## IGZO (InGaZnO4) [P2/m, monoclinic], N_O, S = 1/2 center in charge state 0 on the O site (2 Ga + 2 Zn, d_avg = 2.03 Å), symmetry close to Cs, host with ordered rows of Ga and Zn
hybrid DFT (HSE06) results
combined contribution of all gallium atoms to the net spin magnetisation: -0.01 electrons
combined contribution of all indium atoms to the net spin magnetisation: 0.00 electrons
combined contribution of all nitrogen atoms to the net spin magnetisation: 0.84 electrons
combined contribution of all oxygen atoms to the net spin magnetisation: 0.15 electrons
combined contribution of all zinc atoms to the net spin magnetisation: 0.02 electrons